Calculated properties

1. TaNb₆N₇ (#187), +2.4% equibiaxial strain in (0001), other strain components zero: MACE-MPA-0 (machine-learned potential) energy relative to the unstrained structure 34.51 meV atom⁻¹, average in-plane stress (tensile positive) 19.90 GPa
2. CdMgSSe (#156), +1% (112̄0) biaxial strain: MACE-MPA-0 (machine-learned potential) energy relative to the unstrained structure 1.138 meV atom⁻¹, average in-plane stress (tensile positive) 0.691 GPa
3. Ba2MnFeO6 (P4/mmm), +2% biaxial strain in the (001) plane: PET-OMat-S (machine-learned potential) energy relative to the unstrained structure 6.101 meV atom⁻¹, average in-plane stress (tensile positive) 3.570 GPa
4. manganese(II) oxide (#119), -0.75% (001) biaxial strain: SevenNet-0 (machine-learned potential) (remark: doubtful: it relaxed to a cell whose proportions differ from the given one's by over 8%) energy relative to the unstrained structure 0.383 meV atom⁻¹, average in-plane stress (tensile positive) -0.577 GPa
5. sillimanite (Al₂SiO₅), +2% strain applied along the [001] axis: rigid-ion Morse (force field) energy relative to the unstrained structure 3.119 meV atom⁻¹, longitudinal stress in uniaxial tension (+) or compression (−) 5.015 GPa
6. Bi₅AsSe₃Te₃ (#156), +3% equibiaxial strain in (0001), other strain components zero: GFN1-xTB (tight binding) energy relative to the unstrained structure 18.77 meV atom⁻¹, average in-plane stress (tensile positive) 3.215 GPa
7. HfTa₃C₂N₂ (#156), -1.6% strain applied along the [0001] axis: SevenNet-l3i5 (machine-learned potential) energy relative to the unstrained structure 3.233 meV atom⁻¹, longitudinal stress in uniaxial tension (+) or compression (−) -5.411 GPa
8. CoAuSi₂ (#31), -3.6% strain applied along the [100] axis: SevenNet-0 (machine-learned potential) (remark: doubtful: it relaxed to a cell whose proportions differ from the given one's by over 8%) energy relative to the unstrained structure 3.176 meV atom⁻¹, longitudinal stress in uniaxial tension (+) or compression (−) -2.146 GPa
9. Pb₇GeO₈ (#8), +1% (001) biaxial strain: rev-vdW-DF2 energy relative to the unstrained structure 0.844 meV atom⁻¹, average in-plane stress (tensile positive) 0.881 GPa
10. HfSn₂S₅Se, 2D slab, in-plane ε_xx = ε_yy = +0.75%: MACE-MPA-0 (machine-learned potential) energy relative to the unstrained structure 1.181 meV atom⁻¹, avg. in-plane σ_2D (tension > 0) 0.617 N/m
11. Cd₂SSe (#8), sheared by +3% between the [100] and [010] axes: Stillinger-Weber (force field) energy relative to the unstrained structure 2.504 meV atom⁻¹, σ_shear 1.019 GPa
12. LiCaCu₄ (#65), +0.5% (100) biaxial strain: MACE-MPA-0 (machine-learned potential) energy relative to the unstrained structure 0.183 meV atom⁻¹, average in-plane stress (tensile positive) 0.365 GPa
13. lithium orthotitanate (#63), +1% strain along [001], no Poisson relaxation: PET-OMat-S+D3(BJ) (machine-learned potential) energy relative to the unstrained structure 0.492 meV atom⁻¹, longitudinal stress in uniaxial tension (+) or compression (−) 1.586 GPa
14. TiVO₄ (#65), +1.6% (100) biaxial strain: MACE-MPA-0 (machine-learned potential) energy relative to the unstrained structure 7.950 meV atom⁻¹, average in-plane stress (tensile positive) 7.323 GPa
15. Hg₂PI (#160), -1.2% strain applied along the [112̄0] axis: PBE+D3(BJ) energy relative to the unstrained structure 0.347 meV atom⁻¹, longitudinal stress in uniaxial tension (+) or compression (−) -0.371 GPa
16. GeSi₃O₈ (#5), -1% (001) biaxial strain: MACE-MPA-0 (machine-learned potential) energy relative to the unstrained structure 0.538 meV atom⁻¹, average in-plane stress (tensile positive) -0.547 GPa
17. WMo₃SSe₇, 2D slab, in-plane ε_xx = ε_yy = +2%: Stillinger-Weber (force field) energy relative to the unstrained structure 10.20 meV atom⁻¹, avg. in-plane σ_2D (tension > 0) 2.515 N/m
18. TaTi₃Si₄ (#47), +0.8% (001) biaxial strain: PET-OMAD-S (machine-learned potential) energy relative to the unstrained structure 1.049 meV atom⁻¹, average in-plane stress (tensile positive) 1.474 GPa
19. TiV₂W₃N₆ (#44), -3% strain applied along the [001] axis: MACE-MPA-0 (machine-learned potential) energy relative to the unstrained structure 13.75 meV atom⁻¹, longitudinal stress in uniaxial tension (+) or compression (−) -15.90 GPa
20. Co10NiCu (P3m1), +0.8% biaxial strain in the (0001) plane: MACE-MPA-0 (machine-learned potential) energy relative to the unstrained structure 1.745 meV atom⁻¹, average in-plane stress (tensile positive) 3.106 GPa
21. PZT 50/50 (#107), -2.4% equibiaxial strain in (001), other strain components zero: r2SCAN energy relative to the unstrained structure 19.60 meV atom⁻¹, average in-plane stress (tensile positive) -9.749 GPa
22. manganese ditelluride (#205), +1.5% (110) biaxial strain: MACE-MPA-0 (machine-learned potential) energy relative to the unstrained structure 2.182 meV atom⁻¹, average in-plane stress (tensile positive) 0.912 GPa
23. MnFe₂Ni (#12), -1% (001) biaxial strain: MEAM (force field) energy relative to the unstrained structure 1.461 meV atom⁻¹, average in-plane stress (tensile positive) -2.037 GPa
24. CaMgCl4 (C2/m), -1% uniaxial strain along [010]: PET-OMAD-S+D3(BJ) (machine-learned potential) energy relative to the unstrained structure 0.367 meV atom⁻¹, longitudinal stress in uniaxial tension (+) or compression (−) -0.511 GPa
25. GaAl₃N₄ (#215), +0.8% (001) biaxial strain: PET-OMat-S (machine-learned potential) energy relative to the unstrained structure 1.253 meV atom⁻¹, average in-plane stress (tensile positive) 2.243 GPa
26. NbWTi₂O₈ (#71), +4.5% strain applied along the [100] axis: CHGNet 0.3.0 (machine-learned potential) energy relative to the unstrained structure 10.68 meV atom⁻¹, longitudinal stress in uniaxial tension (+) or compression (−) 6.456 GPa
27. Tl3VSe4 (I-43m), -4.5% biaxial strain in the (001) plane, other dimensions held: PET-MAD-S 1.6 (machine-learned potential) energy relative to the unstrained structure 24.71 meV atom⁻¹, average in-plane stress (tensile positive) -3.197 GPa
28. Ru₂PtAg (#156), -3% (0001) biaxial strain: r2SCAN (remark: doubtful) energy relative to the unstrained structure 47.94 meV atom⁻¹
29. SnSiGe₂ (#156), +1.2% strain applied along the [11̄00] axis: PET-MAD-S 1.6 (machine-learned potential) energy relative to the unstrained structure 0.898 meV atom⁻¹, longitudinal stress in uniaxial tension (+) or compression (−) 0.992 GPa
30. gallium nitride, +1.5% (112̄0) biaxial strain: Stillinger-Weber (force field) energy relative to the unstrained structure 6.181 meV atom⁻¹, average in-plane stress (tensile positive) 5.720 GPa
31. orthorhombic strontium zirconate (#62), -0.75% strain applied along the [010] axis: PET-OMat-S+D3(BJ) (machine-learned potential) energy relative to the unstrained structure 0.554 meV atom⁻¹, longitudinal stress in uniaxial tension (+) or compression (−) -1.718 GPa
32. HfZr₂N₃ (#164), +2.25% strain applied along the [0001] axis: CHGNet 0.3.0 (machine-learned potential) energy relative to the unstrained structure 2.197 meV atom⁻¹, longitudinal stress in uniaxial tension (+) or compression (−) 2.495 GPa